Calculated properties

We ran r2SCAN on Sc4Rh3Ir (P4/mmm) and found that its net magnetization is 0.00 μB/atom.

When FeNi6Zn (P4/mmm) is calculated with r2SCAN, the cell volume per atom is 10.9 Å3/atom.

We ran r2SCAN on metaboric acid (C2) (remark: without LO-TO splitting) and found that its top zone-centre optical mode is 3505 cm-1.

When a Hf₂CN(100) slab (Fd3̄m) is calculated with r2SCAN, the surface energy σ is 1.77 J m-2.

We ran r2SCAN on CaLuCuZn₃As₄ (P3m1) and found that its elastic shear modulus is 37 GPa and its Young's modulus is 96 GPa.

When TlAgAlOF₅ (Imma) is calculated with r2SCAN+rVV10, the cell volume per atom is 14.8 Å3/atom.

We ran r2SCAN+U on magnesium vanadium oxide (Mg₄VO₅) (R3̄m) and found that its formation energy is -2.86 eV/atom.

Experimentally, CdSiO3 (P21/c) has a density of 5100 kg/m³, or 5.1 g/cm³. We ran r2SCAN+rVV10 on monoclinic cadmium metasilicate and found that its ρ is 4.98 g/cm^3, its formation energy with respect to competing phases is -4 meV atom⁻¹ and its crystal binding energy relative to isolated atoms is 5.34 eV/atom.

When the Ru-Nb-In compound Ru₂NbIn (P4/mmm) is calculated with r2SCAN+rVV10, the ρ is 10.64 g/cm^3, the crystal binding energy relative to isolated atoms is 6.04 eV/atom and the total DOS at the Fermi energy is 0.355 per eV per atom.

We ran LDA on yttrium zirconium nitride (YZrN₂) (R3̄m) and found that its cell volume per atom is 12.6 Å3/atom.

We ran r2SCAN on the Pd-Pt-Be compound PdPt₂Be₆ (C222) and found that its cell volume per atom is 10.4 Å3/atom.

We ran r2SCAN+U on strontium hafnium vanadium oxide (SrHfV₂O₈) (C2/c) and found that its calculated energy band gap is 3.60 eV.

When the Li-Cu-Al compound Li₂CuAl (F4̄3m) is calculated with r2SCAN, the formation energy is -0.17 eV/atom.

We ran r2SCAN+rVV10 on the Na-Sn-Bi compound Na₂SnBi (P4/mmm) and found that its minimum principal-axis plasma energy ħω_p,min is 3.37 eV, its second-largest principal plasma energy ħω_p as a fraction of the largest is 1, its integrated solar absorptance A_sol of an optically flat surface is 25 %, its T_vis (daylight, 10 nm thick film) is 71 %, its plasmonic FOM (−Re ε/Im ε) at 1550 nm is 2.18 and its power reflection coefficient at 1550 nm is 84 %.

We ran Boltzmann equation in r2SCAN+U, with Ta's mass set to 69.7 on TaMoO4 (I41md) (temperature: 300, mass of: Ta, mass: 69.7) (remark: without scattering by spins) and found that its κ_lat,b(300 K) from r²SCAN+U BTE calculations with the mass of one atomic species changed is 17.64 W/(m·K) and its r²SCAN+U Boltzmann transport lattice thermal conductivity κ_lat along c at room temperature with one element assigned a different mass is 22.98 W/(m·K).

When hexagonal dipalladium silicide is calculated with PBEsol, the elastic shear modulus is 57 GPa and the Young's modulus is 157 GPa.